At the vdW-DF2 level, the barium zinc oxide Ba<sub>2</sub>ZnO<sub>3</sub> in #15 (remark: doubtful: it includes the strain energy of another functional's geometry) shows a formation energy of -2.54 eV atom⁻¹. At the MACE-MPA-0 (machine-learned potential) level, the yttrium scandium telluride Y<sub>2</sub>ScTe<sub>2</sub> in #127 shows a formation energy of -1.01 eV atom⁻¹.